Simulation summary

Crystal, Space group, System, Theory, Remark, Result, experimental value
3C-BaRuO3, -, "Na substituting for Ba (Na_Ba), substituted fraction x = 1/7", MACE-MPA-0 (machine-learned potential), -, substitution energy E_sub 2.98 eV, -
GeSi3O8, Cmmm, "neutral O vacancy (site 1 of 3), 24-atom cell, from the pure elements", r2SCAN, doubtful, energy of formation 6.91 eV, -
Nb3Sn, -, "(111) film, about 7 Å thick", PBE, -, average DOS within approximately ±0.2 eV of the Fermi level 1.296 states/eV per atom, -
zinc blende GaAs(1 1 0) surface, #216, film thickness 18.3 Å, PBE, -, ionisation energy 4.90 eV, "ionisation energy 5.5 eV (zinc blende, single crystal, (110) face, cleaved in UHV)"
TiTaAl6 intermetallic, #123, "neutral Al-on-Ta antisite defect (Al_Ta), 32-atom host supercell", PBE, -, average DOS within approximately ±0.4 eV of the Fermi level 0.324 states/eV per atom, -
PbBr2 (lead bromide), #186, "sheet, 1-layer slab", rVV10, -, cleavage energy Ecl 0.23 J/m², -
ordered Hf0.5Ti0.5MoSi2, #25, -, rVV10, -, average DOS within approximately ±0.4 eV of the Fermi level 0.585 states/eV per atom, -
4H-Ag, P63/mmc, "In substituting for Ag (site 1 of 2), 1 in 36", LDA, doubtful, substitution energy E_sub -0.60 eV, -
InTe (indium telluride), -, "neutral missing Te atom (v_Te) in a sheet, 36-atom host supercell", r2SCAN+rVV10, -, ionisation energy 5.48 eV, -
ordered MgSn0.5Si0.5O3, #146, "B substituting for Si (B_Si), substituted fraction x = 1/4", r2SCAN, -, total spin moment ms of the cell 1 Bohr magnetons; maximum local spin moment 0.231 Bohr magnetons, -
ordered W0.5Mo0.5Se0.25S0.75Te, -, sheet, PBEsol, doubtful, EA 4.59 eV, -
Ge2SiC(11-20) surface, #160, film thickness 7.1 Å, rSCAN, doubtful: it includes the strain energy of another functional's geometry, surface energy σ 1.04 J/m², -
Co2HfSi2 (cobalt hafnium silicide), #139, "(1 0 0) face, film thickness 7.4 Å", PW91, doubtful: it includes the strain energy of another functional's geometry, surface energy σ 2.66 J/m², -
Hg2ZnS2Se, P3m1, "(11-20) surface, 10.4 Å film", PBE, -, EA 4.78 eV, -
PdAuCu2Sn2 intermetallic, #107, "(1 0 0) face, film thickness 8.0 Å", PET-OMAD-S (machine-learned potential), -, surface energy σ 1.04 J/m², -
MnP-type IrSi(0 0 1) surface, -, film thickness 12.6 Å, PET-OMat-S (machine-learned potential), -, surface energy σ 1.93 J/m², -
Pt3SSe5, P3m1, "Cr substituting for Pt (site 2 of 3), 1 in 12", rev-vdW-DF2, -, unit-cell parameter a 3.741 Å; c-axis length 14.95 Å; mean dopant-site bond length (CN = 6) 2.487 Å; relative variation of the volume per atom -0.124 %, -
Fe2CoO3, -, "(001) film, about 13 Å thick", LDA, -, computed VBM–CBM gap 0.00 eV, -
MnNi2Ge2, Cmcm, "(001) surface, 5.0 Å film", PBE, -, surface energy σ 0.93 J/m², -
CSi7, #115, "Mg substituting for Si (Mg_Si) (site 2 of 4), substituted fraction x = 1/28", r2SCAN, -, unit-cell parameter a 3.628 Å; c-axis length 10.68 Å; mean dopant-site bond length (CN = 4) 2.548 Å; relative variation of the volume per atom 1.212 %, -
Ni2Si (nickel silicide), #62, "(0 0 1) face, film thickness 3.5 Å", PBEsol, doubtful, average DOS within approximately ±0.2 eV of the Fermi level 0.395 states/eV per atom, -
CaF2-type NiSi2(1 1 1) surface, -, film thickness 12.4 Å, LDA, doubtful: it includes the strain energy of another functional's geometry, surface energy σ 1.27 J/m², -
tetragonal perovskite PbTiO3, -, "In substituting for Ti (In_Ti), substituted fraction x = 1/6", PBEsol, -, unit-cell parameter a 3.829 Å; c-axis length 4.579 Å; mean dopant-site bond length (CN = 5) 2.104 Å; relative variation of the volume per atom 6.718 %, -
Ti3W3Al2C4, P-3m1, "Fe substituting for Al, 16.7% Fe", PBE, -, unit-cell parameter a 3.025 Å; c-axis length 18.72 Å; mean dopant-site bond length (CN = 12) 2.915 Å; relative variation of the volume per atom -0.254 %, -